First-principles data

| Crystal | System | Method | Highest harmonic wavenumber [cm-1] |
|---|---|---|---|
| aqueous C7H5NO4 | singlet, protonated at carboxyl O ×2; ligand, in any protonation state: dipicolinate | B3LYP-D4/C-PCM with no outer waters | 3701 |